First-principles data

When P substituting for Si (site 7 of 7) in SiC (space group Cm) (7.14% P) is calculated with DFT (LDA), the density of electronic states g(E) within roughly 0.4 eV on either side of the Fermi level is 0.116 states/eV per atom.

We ran r2SCAN+rVV10+SOC on tetragonal Ag3 Al4 In1 La2 (space group P4̄m2) and found that its density of electronic states g(E) within roughly 0.4 eV on either side of the Fermi level is 0.426 states/eV per atom.